formula  case  method  remark  result
clean W(110)  one impact of a neutral 25 eV Ar atom, incident along the normal, on a line that passes 1.57 Å from W at the top and 1.69 Å from W at the top, slab at 0 K, depths below the host's highest atom, negative above it  r²SCAN molecular dynamics  one trajectory, not a mean  distance from the projectile to its nearest atom (at 1.2 fs) 4.27 Å; distance from the projectile to its nearest atom (at 7.1 fs) 3.67 Å; distance from the projectile to its nearest atom (at 13 fs) 3.10 Å; distance from the projectile to its nearest atom (at 19.1 fs) 2.56 Å; distance from the projectile to its nearest atom (at 25.4 fs) 2.09 Å; distance from the projectile to its nearest atom (at 33 fs) 1.80 Å
clean Pt(111)  one impact of a neutral 4 eV Xe atom, incident at 45° from the normal, on a line that passes 0.44 Å from Pt at the top and 1.89 Å from Pt at the top, slab at 0 K, depths below the host's highest atom, negative above it  r²SCAN molecular dynamics  one trajectory, not a mean  distance from the projectile to its nearest atom (at 167.4 fs) 2.41 Å; distance from the projectile to its nearest atom (at 173.4 fs) 2.41 Å; distance from the projectile to its nearest atom (at 245.4 fs) 3.17 Å; distance from the projectile to its nearest atom (at 281.4 fs) 3.63 Å; distance from the projectile to its nearest atom (at 317.4 fs) 4.08 Å; distance from the projectile to its nearest atom (at 389.4 fs) 4.82 Å